DFT results

r2SCAN meta-GGA run on ScSbO4 (Cmmm, no. 65) finished: mean linear thermal expansion at 300 K in the full quasi-harmonic approximation by r2SCAN = 4.2 10⁻⁶/K, share of the positive part of the expansion at 300 K that modes with a negative Grüneisen parameter cancel, by r2SCAN = 12 %, ratio of the lattice thermal conductivity to the linear expansion at 300 K in r2SCAN = 8.13 MW/m